compound; symmetry; system; functional; remark; magnetic moment [μB/atom]
Co2MnNiB2; Fmm2; +0.75% shear strain between [001] and [100]; PBEsol; -; 0.77
CoNi2Pt6Zn3; C2/m; on the lattice of Mg3Pt6CoNi2; PBEsol+SOC; -; 0.31
θ-manganese mononitride; -; +2.4% biaxial strain in the (001) plane; optPBE-vdW; -; 0.00
Fe3V; I4/mmm; -; PBEsol; doubtful; 1.30
Cu3Rh2; I4/mmm; -; LDA; doubtful; 0.00
Pd2PtV; P4/mmm; -0.8% biaxial strain in the (100) plane; LDA; -; 0.30
Co2Ni2PdPt; Imm2; -; r2SCAN; -; 0.99
CoV; Pm-3m; -; r2SCAN; -; 0.98
Ni2Li; P-3m1; -; HISS; doubtful; 0.54
AgCo2Zr2; Immm; +1.5% biaxial strain in the (001) plane; HSE06; doubtful: it relaxed to a cell whose proportions differ from the given one's by over 8%; 0.29
CaO2V; R-3m; -; HSEsol; not the ground state; 0.75
NiSiZn; Pmmm; on the lattice of NiZnGa; PBEsol; -; 0.00